tetragonal Cr₄Mg [I4/m] was studied in OFR2, where its formation enthalpy equals 0.37 eV per atom.
rhombohedral VMoF₆ [R3̄] was studied in WC (remark: doubtful: it includes the strain energy of another functional's geometry), where its formation enthalpy equals -2.50 eV per atom.
rhombohedral RuCo₄NiAl₂ [R3̄m] was studied in RPA@PBEsol (remark: doubtful: it includes the strain energy of another functional's geometry), where its formation enthalpy equals -0.12 eV per atom.
Au3Ni5 [I-4m2] (spins ferromagnetic) was studied in r²SCAN+rVV10, where its formation enthalpy equals 0.13 eV per atom.
CaScIn6 [P4/mmm] was studied in DFT-PBEsol, where its formation enthalpy equals -0.36 eV per atom.
orthorhombic ZnSiP₂ [Pna2₁] was studied in DFT-PBEsol, where its formation enthalpy equals -0.31 eV per atom. Experiment gives ZnSiP2 (I-42d) a formation enthalpy of -123.9 kJ/mol, or -0.321 eV/atom.
Within DFT-r2SCAN, Ru4Co2MnNi [Amm2] (remark: doubtful) is found to have a formation enthalpy of 0.09 eV per atom.
tetragonal Cs₂UO₄ [I4/mmm] was studied in DFT-r2SCAN, where its formation enthalpy equals -2.84 eV per atom. In the lab, Cs2UO4 (I4/mmm) shows a formation enthalpy of -1928 kJ/mol (298.15 K).
orthorhombic AgHg₂InS₄ [Pmn2₁] was studied in DFT-PBEsol, where its formation enthalpy equals -0.32 eV per atom.
Within DFT-r2SCAN, monoclinic Au₃Ni₄ [C2/m] (spins ferromagnetic) is found to have a formation enthalpy of 0.12 eV per atom.
Within DFT (LDA), trigonal BaSrO₂ [P3̄m1] (remark: doubtful: it includes the strain energy of another functional's geometry) is found to have a formation enthalpy of -2.90 eV per atom.
Within WC, SrMgPt4Sn2 [R-3m] (remark: doubtful: it includes the strain energy of another functional's geometry) is found to have a formation enthalpy of -0.68 eV per atom.